r²SCAN+rVV10 predicts that C14H10N4 (P-1) has a me* (13° from [111]) of 0.57 m₀, a me* (8° from [11−1]) of 2.6 m₀ and a me* (15° from [1−10]) of 5.9 m₀.

r²SCAN predicts that LuN₇RaSi₄ (P6₃mc, no. 186) has a me* in the ab plane of 0.39 m₀ and a conduction-band effective mass along c of 0.68 m₀.

r²SCAN + SOC predicts that SrCaHgP2 (Cmc21) has a r2SCAN+SOC band gap of 0.88 eV.

r²SCAN+rVV10 shifted to the HSE06 gap predicts that ILaO₂Sr (Cmcm, no. 63) has an optical absorption edge at 1 μm⁻¹ (direct transitions only) of 4.72 eV, a calculated absorption onset energy minus bandgap of 0.16 eV, an optical absorption edge at 10 μm⁻¹ (direct transitions only) of 5.60 eV, a direct absorption coefficient at 589 nm of 0.00 per μm and a limiting efficiency of a 0.5-micrometre-thick solar cell based on the direct absorption spectrum of 0.0 %.

r²SCAN predicts that FeNb₄P (P4/mcc, no. 124) has an average Bader volume of Nb of 16.0 Å3, an average Bader volume of Fe of 14.7 Å3 and an average Bader volume of P of 16.2 Å3.

r²SCAN predicts that Ca₂O₈Sn₃ (P6₃mc, no. 186) has a modulus of elasticity in shear of 38.2 GPa, a Young's modulus E of 103 GPa, a negative ratio of transverse to axial strain of 0.35, a density ρ of 5.08 g/cm³, a bulk modulus (K) of 108 GPa and a universal anisotropy index A^U of 0.90.

r²SCAN+U gives In2VO5 (Cmcm) a dNN(V–O) of 1.83 angstrom and a dNN(In–O) of 2.05 angstrom.

r²SCAN predicts that HfPtRuZn (F-43m, no. 216) has a modulus of elasticity in shear of 88.0 GPa, a Young's modulus E of 231 GPa, a negative ratio of transverse to axial strain of 0.31, a density ρ of 14.5 g/cm³, a bulk modulus (K) of 207 GPa and a universal anisotropy index A^U of 0.29.

r²SCAN gives Ta6Rh5Pt (Immm) an ε1 at 633 nm of 7.2 and an imaginary part of the dielectric constant at a wavelength of 633 nm of 27.

r²SCAN gives BaSr3Ca4 (Pmn21) an average volume per atom of 51 Å³ per atom.

r²SCAN shifted to the HSE06 gap gives A-type Lu₂O₃ (P-3m1, no. 164) an optical absorption edge at 1 μm⁻¹ (direct transitions only) of 5.60 eV, a calculated absorption onset energy minus bandgap of 0.06 eV, an optical absorption edge at 10 μm⁻¹ (direct transitions only) of 6.32 eV, a direct absorption coefficient at 589 nm of 0.00 per μm and a limiting efficiency of a 0.5-micrometre-thick solar cell based on the direct absorption spectrum of 0.0 %.

r²SCAN+U+rVV10 predicts that MgFeCl5 (C2/c) has a formation energy per atom of -1.4 eV per atom.